Computed values

Q: What does DFT-r2SCAN give for BaSrLaTaO6 (Cm) (remark: doubtful: the cell and its end members may not have kept one structure)?
A: The mixing energy relative to Ba2LaTaO6 and Sr2LaTaO6 in the C2/m structure is 5.672 meV/atom.